Simulation summary

## AlCu6Ti in Pmm2, neutral Cu monovacancy (V_Cu) (site 1 of 4), periodic cell with 32 atoms
PBEsol results
mean outward shift of the defect site's first shell of neighbours: -0.026 Å
largest shift of a host atom: 0.119 Å

## Ca2BaNSb in P4/mmm, O atom occupying a N lattice site (O_N), 25% O doping
PW91 results
remark: doubtful
net spin moment of the cell: 0.000 μB
largest spin moment on one atom: 0.000 μB

## TiVRuC in P-3m1
LDA results
density of states within about 0.4 eV of the Fermi level: 0.698 states/eV per atom

## β-Si3N4, (0001) face, 5.8-Å-thick slab
r²SCAN results
electron affinity: 3.6 eV
experimental value: Si3N4 (amorphous): electron affinity 2.1 eV